DFT results

At the DFT (r2SCAN) level, a (111) slab of orthorhombic tungsten monoboride shows a surface energy per unit area of 2.32 J/m^2.
According to r²SCAN+U, a (312) slab of GeWO4 (P2_13) (remark: perhaps lowered by a distortion) has a surface energy per unit area of 0.26 J/m^2.
According to DFT (r2SCAN), a (102) slab of BaLaPd2O4 (P4/mmm) has a surface energy per unit area of 0.87 J/m^2.
At the r²SCAN+rVV10 level, a (0001) slab of CuSiSe (P-3m1) shows a surface energy per unit area of 0.29 J/m^2.
At the DFT (r2SCAN) level, a (02-21) slab of Na3VMn6Ga2As8 (P-3m1) shows a surface energy per unit area of 0.79 J/m^2.
At the DFT (r2SCAN) level, the (101) surface of Nb2Cr2C3 (C2/m) shows a surface energy per unit area of 2.04 J/m^2.
According to DFT (r2SCAN), a (10-11) slab of NaGa3N3H (R3m) has a surface energy per unit area of 1.56 J/m^2.
At the DFT (r2SCAN) level, a (331) slab of cubic Laves phase YCo2 (Fd-3m) shows a surface energy per unit area of 1.52 J/m^2.
According to r²SCAN+rVV10, a (10-10) slab of Mg3Si2O5(OH)4 (P31m) has a surface energy per unit area of 1.76 J/m^2.
At the DFT (r2SCAN) level, a (010) slab of Cs4MgBi2 (Pbca) shows a surface energy per unit area of 0.19 J/m^2.
According to DFT (r2SCAN), a (110) slab of L12 ScIn3 has a surface energy per unit area of 0.76 J/m^2.
At the DFT (r2SCAN) level, a (001) slab of Mn6Co5Ge (Cmmm) shows a surface energy per unit area of 1.92 J/m^2.